With PET-MAD-S 1.6 (machine-learned potential), we obtain for SnMo3SSe7 (Pm, monoclinic) (remark: doubtful: it includes the strain energy of another functional's geometry) an enthalpy of formation of -0.5 eV per atom. With DFT (PBEsol), we obtain for TiCoNiAl (F-43m, cubic) an atomic volume of 12 Å³ per atom. Calculations on GeCSi6 (Cmm2, orthorhombic) with LAK (remark: doubtful: it includes the strain energy of another functional's geometry) yield an enthalpy of formation of 0.3 eV per atom. Calculations on Sc2Y2GaN5 (R-3m) with PET-OMat-S (machine-learned potential) (remark: without LO-TO splitting) yield a highest phonon wavenumber at q = 0 (without LO–TO splitting) of 605 cm^-1. With HSE06 hybrid DFT, we obtain for Mg4Zn4S7Se (P3m1) (+3% biaxial strain in the (10-10) plane) a length of lattice vector c of 26.61 Å, a density of 3.062 g/cm^3, a mean nearest-neighbour distance of 2.413 Å, a minimum distance from Se to its nearest neighbors of 2.520 Å, a longest Se–neighbour distance in the first coordination sphere of 2.627 Å and a strain along the (10-10) plane normal of -2.557 %. With DFT (PBEsol), we obtain for TiMnFePt (Pmmm, orthorhombic) (-2.4% uniaxial strain along [001]) a unit-cell edge length a of 3.504 Å, a b lattice parameter of 3.877 Å, a length of lattice vector c of 3.879 Å, a density of 11.14 g/cm^3, a mean nearest-neighbour distance of 2.613 Å and a minimum distance from Fe to its nearest neighbors of 2.613 Å. Calculations on wurtzite HgTe with WC (remark: doubtful: it includes the strain energy of another functional's geometry) yield a relative total energy (P42/mnm phase taken as zero) of -36.47 meV/atom. With PET-OMat-S (machine-learned potential), we obtain for YbAu2 (P6/mmm, hexagonal) an enthalpy of formation of -0.8 eV per atom.